DFT results

ordered Si0.5Sn0.5 (#51)
functional: LDA
remark: doubtful
elastic Debye temperature: 302.6 K

In3As2Sb (#1)
functional: PET-OMat-S+D3(BJ) (machine-learned potential)
elastic Debye temperature: 211.4 K

GeS (#160)
functional: PBE
elastic Debye temperature: 308.9 K

Pb3HfTi2O9 (#99)
functional: PBE
elastic Debye temperature: 269.8 K